SrTiN$_2$, (100) slab, ca. 10 Å thick, outermost titanium exchanged for hafnium by LDA -> conduction band minimum below the vacuum level 2.3 eV
ULa$_2$O$_6$(11$\bar{2}$0) surface (P$\bar{3}$m1), thickness t = 7.8 Å by PBEsol -> conduction band minimum below the vacuum level 3.0 eV